First-principles data

wurtzite AlN [P6<sub>3</sub>mc], complex of a nitrogen vacancy and hafnium substituting for aluminum, q = -1, S = 1/2, approximately C1 symmetry
functional: HSE
total net spin on aluminum atoms: 0.43 electrons
total net spin on hafnium atoms: 0.33 electrons
total net spin on nitrogen atoms: 0.23 electrons

a 6-atom W cluster on bare GaN(10-10), lowest form found, unreacted with the surface
functional: HSE06+D3(BJ)//r²SCAN+rVV10
remark: the same calculation in r2SCAN+rVV10 missed its lab check; the intact adatom is only metastable; a larger cell may hold a lower, longer shape; the flat form isn't level
energy gain per atom on clustering of isolated adatoms (positive if clustering is favorable): 1.70 eV

zinc-blende CdS [F-43m], interstitial Fe
functional: r²SCAN
Bader charge of the Fe atom in charge state +3: 1.23 e
Bader charge of the Fe atom in charge state +2: 1.03 e
Bader charge of the Fe atom in charge state +1: 0.70 e

BN [P6<sub>3</sub>/mmc], hexagonal layered structure stretched along [2-1-10], all other stress components relaxed
functional: r²SCAN+rVV10
ε<sub>trans</sub> (⊥ load, ⊥ [0001]) at ε<sub>axial</sub> = +1%: -0.2 %
ε<sub>trans</sub> (⊥ load, ⊥ [0001]) at ε<sub>axial</sub> = +2.5%: -0.5 %
ε<sub>trans</sub> (⊥ load, ⊥ [0001]) at ε<sub>axial</sub> = +5%: -1.0 %
ε<sub>trans</sub> (⊥ load, ⊥ [0001]) at ε<sub>axial</sub> = +7.5%: -1.5 %
ε<sub>trans</sub> (⊥ load, ⊥ [0001]) at ε<sub>axial</sub> = +10%: -1.9 %
ε<sub>trans</sub> (⊥ load, ⊥ [0001]) at ε<sub>axial</sub> = +12.5%: -2.3 %

alpha-quartz SiO<sub>2</sub>, iridium substituting for silicon, charge -2, spin 1/2, about C1 symmetry, nucleus: O with 2 Si at 1.59 to 1.64 Å, 4.35 Å from the atom with the most spin
functional: DD-PBE0 on HSE06 geometries
isotropic hyperfine parameter a for ¹⁷O: -1.78 MHz
¹⁷O anisotropic hfi parameter (A∥ − a)/2: -0.38 MHz
¹⁷O NQCC: -5.18 MHz
spin density integrated over the atom's Voronoi cell: 0.002 electrons

bixbyite Y<sub>2</sub>O<sub>3</sub>, silicon substituting for yttrium, yttrium site having 6 oxygen neighbours, mean distance 2.28 Å, excess of spin-up over spin-down worth 1 μB at charge 0 and 0 μB at charge -1, charge 0 relaxed to a metastable form
functional: HSE
remark: it has rearranged away from the named sites; one charge is never the lowest (negative U)
ΔQ (0/-1): 2.40 amu^½ Å
maximum atomic displacement between charge states 0 and -1: 0.15 Å

CHCHCHCHC on Pt(111)
functional: r²SCAN+rVV10//rev-vdW-DF2
remark: the same calculation in rev-vdW-DF2 missed its lab check
ΔE<sub>f</sub> [CH<sub>4</sub>(g)/H<sub>2</sub>(g) reference]: 4.87 eV

(-111) face of monoclinic-phase HfO<sub>2</sub> hydroxylated to 2.3 terminal and 2.3 bridging OH nm⁻² with 2.3 coadsorbed H<sub>2</sub>O nm⁻², surface Hf atom (bonded to 6 O, and to F of the adsorbate; 2.4 Å below the adsorbate-free surface's top heavy atom) beside reacted HF (split into F (on Hf) and H (on O)), adsorbed at a surface density of 0.76 × 10¹⁴ per cm²
functional: r²SCAN ΔSCF on r²SCAN+rVV10 geometries
remark: its lab check passed, but had no case like this; its calibration, in a metal, may not carry over; other products may be lower; less sure for a transition metal in a compound
Hf 4f7/2 BE (vs. E<sub>vac</sub> of the adsorbate-free surface, one-point calibration to experiment): 21.07 eV

aqueous etching of the B–O linkage of the cluster B(OH)F-OSi(OH)<sub>3</sub>, modelling borosilicate glass, by two HF molecules, 3 more waters included explicitly, 1 mol dm⁻³ etchant with its components already associated, proceeds associatively
functional: ωB97M-V/SMD//B3LYP-D4
remark: this method missed its lab check; the change with temperature is unreliable; rough, as its top isn't a saddle; a lower path may exist
largest free energy barrier at 80 °C measured from the reactants or any preceding minimum: 49.8 kJ/mol
log10 of the per-bond transition state theory rate in s⁻¹ at 80 °C with 1 M preformed etchant complex: 5.5

oxygen outdiffusion at the ruthenium (10-10) surface, O coverage 14.4 atoms/nm² (10 per cell), most weakly bound atom moving from its most stable subsurface site (depth ≤ 2.15 Å) to its most stable surface site, the rest staying adsorbed
functional: rev-vdW-DF2
remark: not checked against measurements
effective barrier for the overall process, ZPE not included: 0.87 eV
ZPE correction to the activation energy: -0.05 eV
ν<sub>0</sub>(300 °C): 1e+13 s⁻¹

H-covered GaN(000-1), neutral As atom on N's site, H on three top atoms in four, 1.05 nm² cell
functional: ωB97M-V//r²SCAN+rVV10
remark: r2SCAN+rVV10 missed its lab check
E<sub>seg</sub> (atomic layer 5 → covered site in layer 1, negative = favorable): -0.66 eV
E<sub>seg</sub> (atomic layer 5 → threefold site in layer 1, negative = favorable): -2.76 eV
seg. energy (5th → 3rd atomic plane, negative if the 3rd is preferred): -0.41 eV

InF<sub>3</sub>(01-12) slab, ligand transfer F* + AlCl3 → Cl* + AlFCl2, which hands Cl to a top In atom (originally bonded to 6 F), surface unit cell of 1.17 nm²
functional: ωB97M-V//r²SCAN+rVV10
remark: r2SCAN+rVV10 missed its lab check on barriers; a higher saddle may lie on the way; a lower path may exist
activation barrier relative to the adsorbed state: 0.57 eV
apparent activation barrier relative to the separated reactants: -1.85 eV
reverse activation barrier relative to the adsorbed products: 0.13 eV

the gas-phase ligand exchange BH(CH3)2 + AlH3 → BH2CH3 + AlH2(CH3)
functional: r²SCAN-D4//ωB97X-D3(BJ)
remark: not checked against measurements
ΔH<sub>r</sub>(T = 298 K): 11.1 kJ/mol

amorphous In-Zn oxide (In:Zn = 2:1), O atom (bonded to 2 In and 2 Zn; 2.87 Å from the defect) at interstitial H (charge -1; as a hydroxyl; nearest metals Zn at 2.5 Å, Zn at 2.6 Å, In at 2.7 Å, In at 2.8 Å and In at 2.9 Å)
functional: r²SCAN
remark: not checked against measurements; a learned potential made the glass; metals trap two of the electrons, and in HSE06 such forms are almost never as stable as charge +1; includes a lasting rearrangement of the glass; without the cell's charged background, about 0.2 eV higher per unit of positive charge; with the core hole its sign may differ
ΔE<sub>B</sub>(O 1s, initial state) with respect to the pristine-film O average: 0.13 eV
initial-state contribution to the O 1s binding energy shift, referenced to the same atom with no defect present: -0.07 eV

non-crystalline In–Ga–Zn oxide with [In]:[Ga]:[Zn] = 3:2:1, O atom (neighbours Ga at 1.87 Å (which has 3 O), In at 2.14 Å (5 O), In at 2.28 Å (6 O), In at 2.49 Å (5 O); 2.58 Å from the defect) at an O vacancy with one H 3.4 Å away (charge 0; as H on metal; the missing O was bonded to 2 In and 2 Ga; the metals nearest to the vacant site are Ga at 1.9 Å, In at 2.0 Å, Zn at 2.2 Å, Ga at 2.9 Å and Zn at 3.7 Å)
functional: HSE06 on r²SCAN geometries
remark: a learned potential made the glass; this form is never the stable one in HSE06
site-projected s spin magnetisation (PAW sphere): 0.009 electrons
p contribution to the atom's net spin in its projector augmented-wave (PAW) sphere: 0.126 electrons

F at a subsurface interstitial site of the CsCl-structured RuSi(110) surface terminated by both Ru and Si, least tightly bound of 4 adsorbed F per cell (5.5 per nm²), incorporated at its most favorable site 2.15 to 4.3 Å into the slab, with the others kept on the surface
functional: r²SCAN+rVV10 on rescaled rev-vdW-DF2 geometries
remark: the same calculation in rev-vdW-DF2 missed its lab check on pure metals; a host atom moved far off its site; metastable, as a structure with a displaced host atom lies lower; reference state: metastable, as a structure with another adatom moved lies lower
energy referenced to fluorine adsorbed on the surface: 4.68 eV

amorphous In-Ga-Zn oxide (In:Ga:Zn = 2:1:2), Ga atom (neighbours O at 1.81, 1.84 and 1.93 Å; H at 1.60 Å; nearest metal Ga at 3.05 Å; 1.6 Å from the defect) at an O vacancy holding two H (charge +2; as one H on metal and a hydroxyl; the missing O was bonded to 1 In, 1 Ga and 1 Zn; nearest metals Ga at 1.7 Å, In at 2.3 Å, Zn at 2.4 Å, In at 3.3 Å and Zn at 3.4 Å)
functional: LAK on r²SCAN geometries
remark: such values missed their lab check; a learned potential made the glass
gallium-71 quadrupolar coupling C_Q: 23.2 MHz
quadrupolar asymmetry: 0.78

polar orthorhombic (Pca21) Hf0.5Zr0.5O2 with uncompensated vacancies on 1.56% of the O sites, (111) film at +2% biaxial strain, one quasi-random Hf16Zr16O63 cell, uniform polarization reversal with oxygen crossing the cation planes, through Pbcm
functional: GGA-PBEsol
remark: the same calculation in r2SCAN+rVV10 missed its lab check; real films switch at far lower fields
forward intrinsic coercive field (maximum-slope estimate from the switching path): 16.0 MV/cm
E<sub>c</sub> (intrinsic, max. path slope, backward): 16.7 MV/cm

In-Ga-O in the amorphous phase (In:Ga at. ratio 1:5), Ga atom (bonded to 5 O; 3.90 Å from the defect) at an O vacancy holding one H (charge -1; as H on metal; the missing O was bonded to 3 Ga; nearest metals Ga at 1.9 Å, Ga at 2.1 Å, Ga at 2.2 Å, Ga at 3.2 Å and Ga at 3.3 Å)
functional: r²SCAN
remark: such values missed their lab check; a learned potential made the glass; metals trap two of the electrons, and in HSE06 such forms are almost never as stable as charge +1
gallium-71 quadrupolar coupling C_Q: 13.0 MHz
quadrupolar asymmetry: 0.56

rhombohedral LaAlO<sub>3</sub> [R-3c], complex of magnesium substituting for aluminum and calcium substituting for lanthanum, most stable geometry for each charge state
functional: r²SCAN
remark: rough, as the host's stress is far from linear; the pair may not be bound; not checked against measurements
charge-state -2 relaxation volume, Fermi level pinned to the valence band edge: 5.7 Å^3
relaxation volume ΔV<sub>rel</sub> of the -2 charge state, Fermi energy at the conduction band edge: 7.6 Å^3
linear strain dependence of the formation energy under in-plane biaxial tension on (001), defect charge -2, Fermi level pinned at the valence band edge: -113 meV/%
dE^f/dε under [100] uniaxial tension, charge state -2, E<sub>F</sub> = E<sub>V</sub>: -25 meV/%

InGaZnO<sub>4</sub> (amorphous, quench rate = 3 K/ps), Zn atom (bonded to 4 O; 3.72 Å from the defect) at an O vacancy holding one H (charge -1; as H on metal; the missing O was bonded to 1 In, 1 Ga and 1 Zn; nearest metals Ga at 1.6 Å, In at 1.9 Å, Zn at 1.9 Å, Ga at 3.2 Å and In at 3.5 Å)
functional: r²SCAN
remark: such values missed their lab check; a learned potential made the glass; metals trap two of the electrons, and in HSE06 such forms are almost never as stable as charge +1; includes a lasting rearrangement of the glass
electric quadrupole interaction constant C_Q(⁶⁷Zn): -34.0 MHz
quadrupolar asymmetry: 0.33

HMDS adsorption on bare Cu(100), molecular adsorption, coverage 0.99 nm⁻²
functional: r²SCAN+rVV10
E<sub>def</sub>,surf: 0.00 eV
energy cost of distorting the adsorbate from its free geometry to its adsorbed geometry: 0.05 eV
E<sub>int</sub> between the deformed adsorbate and surface: -0.88 eV
nonlocal dispersion contribution to the adsorption energy: -0.60 eV

non-crystalline In–Ga–Zn oxide with [In]:[Ga]:[Zn] = 1:1:4, Zn atom (bonded to 5 O; 2.41 Å from the defect) at interstitial H (charge +1; as a hydroxyl; nearest metals Zn at 2.4 Å, Zn at 2.4 Å, Zn at 2.4 Å, Zn at 2.6 Å and In at 2.7 Å)
functional: HSE06 on r²SCAN geometries
remark: such values missed their lab check; a learned potential made the glass; includes a lasting rearrangement of the glass
electric quadrupole interaction constant C_Q(⁶⁷Zn): 14.7 MHz

Mo(C<sub>6</sub>H<sub>6</sub>)<sub>2</sub> on clean RuO<sub>2</sub>(110), molecular adsorption, coverage 0.85 nm⁻²
functional: r²SCAN+rVV10
remark: partly dissociated, with a bond stretched by over 18%; the slab's magnetism is unchecked; the slab's magnetism is probably much exaggerated; at best metastable, as a reacted form is lower in r2SCAN+rVV10
size of the Hirshfeld-partitioned spin moment on the adsorbed species: 0.27 μB

Cu(C<sub>6</sub>H<sub>6</sub>NO<sub>6</sub>)(H<sub>2</sub>O)<sub>2</sub>⁻ (aq), octahedral, doublet, ligand bound by 1 amine N and 3 carboxyl O; ligand, in any protonation state: nitrilotriacetate
functional: ωB97M-V/SMD//B3LYP-D4 with no outer waters
HOMO eigenvalue: -9.424 eV
ε<sub>LUMO</sub> (orbital may be diffuse): -0.147 eV
implicit solvation energy: -366.2 kJ/mol
electric dipole moment μ (centre-of-mass origin): 12.20 D

vacant O site near the boundary between non-crystalline ZrO<sub>2</sub> and non-crystalline SiO<sub>2</sub>, z = 4.0 Å into a-ZrO<sub>2</sub> (z = 0 at interface 2), bonding neighbors: 3 Zr
functional: HISS
remark: one site in one model; a nearby site is lower; a lower state of another sort isn't counted; a lower structure may be missing; the same calculation in HSE06 missed its lab check
defect level (+2/+1) above E<sub>V</sub> of a-ZrO<sub>2</sub>: 3.51 eV

the aqueous cleavage of the Si-O bond of Si(C6H5)(OH)2-OSiH3 (a cluster model of a low-k film or a silane's monolayer) by OH⁻, 3 further explicit waters, etchant at 1 mol/L, associative path
functional: r²SCAN-D4/SMD//B3LYP-D4
remark: this method missed its lab check
complexation free energy at 25 °C (reactant complex minus separated reactants): -18.1 kJ/mol
relative Gibbs energy of TS1 (Si-O formation, 25 °C, separated reactants taken as zero): 29.4 kJ/mol
Gibbs free energy of the intermediate (adduct) relative to the separated reactants at 25 °C: 10.9 kJ/mol
free energy of the second transition state (Si–O bond breaking) relative to the isolated reactants at 25 °C: 29.0 kJ/mol
Gibbs energy ΔG of the post-reactive complex relative to the reactants at infinite separation (25 °C): -23.2 kJ/mol

clean Si<sub>0.5</sub>Ge<sub>0.5</sub>(100)-p(2×2) with buckled dimers, N atom (in FN; bonded to F, and to Si and Ge of the surface) of reacted NF3 (split into FN (on Ge and Si), F (on Si) and F (on Ge)), adsorbed at a surface density of 0.82 × 10¹⁴ per cm²
functional: r²SCAN ΔSCF on r²SCAN+rVV10 geometries
remark: not checked against measurements; one random arrangement of the alloy; other products may be lower; less sure, as electrons probably drifted into a level that the hole pulls down
N 1s chemical shift referenced to the nitrogen atom bonded to 3 F in the free NF<sub>3</sub> molecule: -10.47 eV
screening contribution to the N 1s binding energy shift with respect to N bound to 3 F atoms in gaseous NF<sub>3</sub>: -4.40 eV

HI adsorbed on the Mo(110) surface with 2.3 preadsorbed acetylacetonate ligands per nm², 1.75 nm² cell, acac: acetylacetonate
functional: RPBE//rev-vdW-DF2
remark: the same calculation in rev-vdW-DF2 missed its lab check on clean surfaces; an adsorbed state may be short-lived; the layer has a lower arrangement that the search missed; the clean surface's cell may differ in width
ΔΔE_ads vs. clean surface (positive = weaker binding): 0.67 eV

outward diffusion of P at the W(110) surface, 1.8 P atoms/nm², from its most stable site 2.15 to 4.3 Å deep to that on the surface
functional: rev-vdW-DF2
remark: not checked against measurements; the saddle leads to a state with a displaced host atom; not the effective barrier, as the route passes a lower minimum that would trap the atom
E<sub>TS</sub> − E<sub>IS</sub> without zero-point energy: 0.09 eV

Al3Ti [I4/mmm], free-standing 2.88 nm thick (101) film, D022 structure, 33 atomic layers, both faces Al-terminated and cut 0.87 Å above the next Al layer, 300 K, current along [1-1-1]
functional: r²SCAN
remark: not checked against measurements
conductance per unit width in the ballistic limit: 15.3 G₀/nm
conductance per unit cross-section in the ballistic limit: 0.413 ×10¹⁵ S/m²
ballistic G/A as a fraction of the bulk value: 0.801
conductivity relative to bulk at the same constant relaxation time: 0.659

SiH<sub>3</sub>CH<sub>3</sub> on the Ni/Si-terminated (111) surface of NiSi at an initial Cl coverage of 6.9 atoms nm⁻², 1.16 nm² surface supercell
functional: RPBE//rev-vdW-DF2
remark: the same calculation in rev-vdW-DF2 missed its lab check on clean surfaces; it binds differently on the clean surface
ΔΔE_ads vs. clean surface (positive = weaker binding): 0.38 eV